Calculated properties

crystal, space group, theory, result
HfZrBiSb, P-3m1, r²SCAN+rVV10, permittivity at 633 nm (ε1) 2.6; permittivity at 633 nm (ε2) 16
V6NiPd, Pm-3, DFT (r2SCAN), states at the Fermi level 0.94 per eV per atom
Sr4Ca3Ir2, C2/m, DFT (r2SCAN), mean Bader basin volume (Sr) 32.3 Å³; mean Bader basin volume (Ca) 29.6 Å³; mean Bader basin volume (Ir) 52.2 Å³
P2N7H12Br, P-1, r²SCAN+SOC, valence spin splitting 0.00 meV; valence spin splitting coefficient α 0.00 eV Å; conduction spin splitting 0.00 meV; conduction spin splitting coefficient α 0.00 eV Å
Gd2Zn6Ge3, P-62m, DFT (r2SCAN), unscreened plasma energy of free electrons 1.90 eV; least unscreened plasma energy over polarisations 1.76 eV; lowest plasmon 14.33 eV; sunlight absorbed by an opaque piece 43 %; daylight through a 10 nm film 11 %; width of hyperbolic range 0.00 eV
Zr3AlO, Cmcm, DFT (r2SCAN), states at the Fermi level per eV per atom of its element (Zr 4d) 0.67; states at the Fermi level per eV per atom of its element (Al 3p) 0.18; states at the Fermi level per eV per atom of its element (O 2p) 0.060
Ti6ZnBi2, P-62m, DFT (r2SCAN), plasma frequency 1.89 eV; rms Fermi velocity 2.07 ×10⁵ m/s; resistivity times mean free path 29.4 ×10⁻¹⁶ Ω m²; lowest plasma frequency 1.23 eV; highest plasma frequency 2.77 eV; resistivity times mean free path along best axis 13.8 ×10⁻¹⁶ Ω m²
LaVOSe2, C2/m, DFT (r2SCAN), plasma frequency 0.57 eV; rms Fermi velocity 1.72 ×10⁵ m/s; resistivity times mean free path 358 ×10⁻¹⁶ Ω m²; lowest plasma frequency 0.17 eV; highest plasma frequency 0.73 eV; resistivity times mean free path along best axis 202 ×10⁻¹⁶ Ω m²